Calculated properties

When W3MoO12 [I4mm] (-1.2% biaxial strain in the (001) plane) is calculated with PBEsol, the strain perpendicular to the (001) plane is 1.182 %. We ran PBEsol on InN<sub>4</sub>Sc<sub>3</sub> [I4/mmm] (biaxial ε<sub>∥</sub> = +2%, (001) plane) and found that its strain perpendicular to the (001) plane is -1.288 %. When K2PdCl4 [P4/mmm] (-0.75% biaxial strain in the (001) plane) is calculated with r²SCAN, the strain perpendicular to the (001) plane is 0.491 %. We ran PBEsol on CIn<sub>2</sub>Mn<sub>6</sub>N [P4/mmm] (biaxial ε<sub>∥</sub> = -1.5%, (001) plane) and found that its strain perpendicular to the (001) plane is 0.907 %. When GeSiW [I4mm] (biaxial ε<sub>∥</sub> = -1.5%, (001) plane) is calculated with PBEsol, the strain perpendicular to the (001) plane is 0.714 %. When Li4SrN2 [I41/amd] (-1% biaxial strain in the (001) plane) is calculated with PBEsol, the strain perpendicular to the (001) plane is 0.422 %. We ran PBEsol on AuCuSb<sub>4</sub>Y<sub>2</sub> [P-4m2] (biaxial ε<sub>∥</sub> = +1%, (001) plane) and found that its strain perpendicular to the (001) plane is -1.305 %. When Zn3S2Se [I-4m2] (-1.5% biaxial strain in the (001) plane) is calculated with r²SCAN, the strain perpendicular to the (001) plane is 1.695 %. When CuAu-I ordered InGaAs2 [P-4m2] (+0.75% biaxial strain in the (001) plane) is calculated with PBE, the strain perpendicular to the (001) plane is -0.728 %. We ran PBE on CuGeInS<sub>4</sub> [I-4] (biaxial ε<sub>∥</sub> = +2.4%, (001) plane) and found that its strain perpendicular to the (001) plane is -2.765 %. When C<sub>4</sub>Mo<sub>3</sub>Nb<sub>3</sub> [P4mm] (biaxial ε<sub>∥</sub> = +0.8%, (001) plane) is calculated with r²SCAN, the strain perpendicular to the (001) plane is -0.487 %. When AlGa<sub>2</sub>P<sub>3</sub> [I-4m2] (biaxial ε<sub>∥</sub> = -1.5%, (001) plane) is calculated with PBEsol, the strain perpendicular to the (001) plane is 1.400 %.